DFT results

We ran drift-diffusion with the PBEsol/HSE06 barrier on the WC/HfO2/SiO2 interface model with HfO2 and SiO2 thicknesses of 1.8 and 0.7 nm, 1 Sc in its cap plane and 3 N in its oxygen plane and found that its transistor threshold voltage VTH is 0.358 V.

We ran our DFT code (r2SCAN) on MOS structure (gate TiC, dielectric 1.8 nm HfO2, IL 0.7 nm SiO2) with 4 Hf at the contact plane, 3 N at the O plane and another 2 N at the second plane and found that its transistor threshold voltage VTH is -0.698 V, its log₁₀ Jg is 0.389 A/cm², its channel sheet carrier density is 23.3 10¹²/cm² and its Φm,eff is 3.51 eV.

When TaC on 1.8 nm HfO2 and 0.5 nm SiO2, oxygen plane with 3 N, contact plane with 2 Hf is calculated with our DFT code (LDA), the transistor threshold voltage VTH is -0.0637 V, the log₁₀ Jg is -1.20 A/cm², the Φm,eff is 4.13 eV and the interface separation work (W_sep) is 7.81 J/m2.

When the HfN/HfO2/SiO2 interface model with HfO2 and SiO2 thicknesses of 1.8 and 0.5 nm, 1 Sr in its cap plane and 2 N in its oxygen plane is calculated with our DFT code (LDA), the transistor threshold voltage VTH is 0.261 V, the log₁₀ Jg is -2.51 A/cm², the Φm,eff is 4.46 eV and the interface separation work (W_sep) is 6.64 J/m2.

When TiN/1.8-nm HfO2/0.5-nm SiO2 with 1 cap-plane Y, 3 oxygen-plane N and 4 contact-plane W atoms is calculated with VASP (PBE), the transistor threshold voltage VTH is 0.303 V, the log₁₀ Jg is -2.69 A/cm², the channel sheet carrier density is 7.24 10¹²/cm² and the Φm,eff is 4.50 eV.

When MoC on the HfO2/SiO2 bilayer dielectric (2.2 nm/1 nm) with 4 titanium atom(s) at the contact plane and 2 yttrium atom(s) at the cap plane is calculated with VASP (PBE), the transistor threshold voltage VTH is -0.324 V, the log₁₀ Jg is -4.39 A/cm² and the Φm,eff is 3.90 eV.

We ran our DFT code (LDA) on NbN/HfO2 (1.9 nm)/SiO2 (0.7 nm) with 3 N in the oxygen plane and 4 Ga in the contact plane and found that its transistor threshold voltage VTH is -0.344 V, its log₁₀ Jg is -1.56 A/cm², its Φm,eff is 3.86 eV and its interface separation work (W_sep) is 5.56 J/m2.